Simulation summary

willemite-II Si3N4 (I-43d), O substituting for N, 6.25% O by GGA-PBEsol (remark: doubtful) => net spin magnetic moment per cell 0.281 Bohr magnetons, largest on-site spin moment 0.011 Bohr magnetons
Ge-III, (001) surface plane, 8.9 Å film, hydrogen-capped by GGA-PBE => slab thickness between the outermost non-H nuclei 7.460 angstrom, shortest distance between non-H atoms 2.443 angstrom
InBPSb (P3m1), (11-20) surface, 5.9 Å film by HSE06@PBE => calculated minimum direct energy gap 1.164 eV
Na2Li2TeSe (R3m), (11-20) surface plane, 9.4 Å film by HSE06@PBE => ionization potential 5.0 eV